Computed values

| Compound | Space group | Case | Method | Result |
|---|---|---|---|---|
| Y2CoAlO6 | P21/m | - | PBE | elastic shear modulus 102 GPa; elastic modulus (E) 261 GPa |
| F6 K1 Ti2 | P4/nmm | - | r2SCAN | max. atomic moment 1.15 Bohr magnetons; magnetic polarization J 0.26 T; lowest energy among non-FM spin configurations, referenced to FM 5 meV per magnetic atom |
| O6 Si1 Te2 | P2_1/c | - | PBE | net spin moment 0.00 Bohr magnetons per atom |
| F6 Fe2 Ni1 | C2/m | - | r²SCAN+U | atomic volume 12.4 Å³/atom |
| Gd1 Si2 Ti1 | Pmn2_1 | - | PBE | mass density 5.88 g/cm3; formation energy with respect to competing phases 97 meV atom⁻¹; cohesive energy of the solid 5.22 eV/atom; N(EF) 0.64 per eV per atom |
| Ni1 Os1 W1 | Ama2 | (010) surface plane, spin-unpolarized | r2SCAN | work function 5.02 eV |
| Mn1 Ni1 Si2 Th1 | P4_2/mmc | - | r2SCAN | net spin moment 0.68 Bohr magnetons per atom |
| Ca2V2O7 | C2/m | - | r2SCAN | net spin moment 0.00 Bohr magnetons per atom |
| Ra3MoO6 | R-3 | - | r2SCAN | atomic volume 18.0 Å³/atom |
| Cu1 K1 Pt1 | Cmcm | - | r2SCAN | net spin moment 0.00 Bohr magnetons per atom |
| K2TeBr6 (potassium hexabromotellurate) | P2_1/c | - | PBE | mass density 3.37 g/cm3; formation energy with respect to competing phases -43 meV atom⁻¹; cohesive energy of the solid 2.43 eV/atom |
| TlCuFe2Se4 | P4122 | - | r²SCAN+rVV10 | max. atomic moment 3.36 Bohr magnetons; magnetic polarization J 0.00 T; lowest energy among non-FM spin configurations, referenced to FM -427 meV per magnetic atom |
| O6 Pb1 Sr1 Ti2 | P4mm | - | r²SCANh | atomic volume 12.2 Å³/atom |
| vacancy-ordered double perovskite rubidium hexabromopalladate | - | - | r2SCAN | net spin moment 0.00 Bohr magnetons per atom |
| Cs3 Nb1 Sn5 | Cmcm | - | r2SCAN | atomic volume 41.5 Å³/atom |
| Ag2 Cu1 Nb1 Se4 | I-4 | - | vdW-DF-cx | formation energy -0.24 eV/atom |
| Fe2 S4 Sr1 | I422 | - | r2SCAN | mass density 3.39 g/cm3; formation energy with respect to competing phases -32 meV atom⁻¹; cohesive energy of the solid 4.40 eV/atom |
| Ag2 Ba1 S2 | P-3m1 | - | HSE06 | calculated minimum direct band gap 2.00 eV |
| Bi1 F6 Na1 Tl2 | Fm-3m | - | HSE06 | calculated Eg 4.99 eV |
| K2AuSb | Cmcm | - | HSEsol | calculated minimum direct band gap 1.50 eV; mass density 4.98 g/cm3; formation energy with respect to competing phases -40 meV atom⁻¹ |
| Ba1 S2 Zn1 | P3_121 | - | r2SCAN | mass density 4.09 g/cm3; formation energy with respect to competing phases 52 meV atom⁻¹; cohesive energy of the solid 4.02 eV/atom |
| MnFeO2(OH)2 | Cc | element: Mn | PBEsol+U+V | mean Hubbard parameter U from linear-response calculations 7.02 eV; metal–ligand Hubbard ⟨V⟩ (LR) 0.98 eV; fraction of d character at the top of the valence band in PBEsol+U+V 24 % |
| Mg3OsH6 | Cm | - | r2SCAN | mass density 4.45 g/cm3; formation energy with respect to competing phases 68 meV atom⁻¹; cohesive energy of the solid 3.02 eV/atom |
| Li5SbO | P4/nmm | - | the learned potential PET-MAD, at its own relaxed structure and not DFT's | V0 (MLIP-relaxed structure) 15.99 Å³/atom; E_f (MLIP energies, MLIP-relaxed geometries) -0.952 eV/atom; energy relative to competing phases from a machine-learning potential at its own optimized geometries 327 meV atom⁻¹ |
| Mg3 Sn1 Te4 | P-3m1 | - | HSE06 | calculated Eg 0.87 eV |
| Ge1 Ni1 Ti1 | P6_3/mmc | - | r2SCAN | atomic volume 13.6 Å³/atom |
| Ba1 Mg3 Te4 | I-42m | - | r²SCAN+rVV10 | net spin moment 0.00 Bohr magnetons per atom |
| Ba1 O6 Th1 Y2 | P-3m1 | - | r2SCAN | formation energy -3.68 eV/atom |
| Ca3TlN | Pm-3m | - | PBE | atomic volume 24.2 Å³/atom |
| Al2Si3O8(OH)2·H2O | P1 | - | HSE06 | calculated Eg 7.15 eV |
| chrisstanleyite (Ag2Pd3Se4) | - | - | r²SCAN+rVV10 | net spin moment 0.00 Bohr magnetons per atom |
| Ag2 F3 Na1 | R-3m | - | r2SCAN | net spin moment 0.00 Bohr magnetons per atom |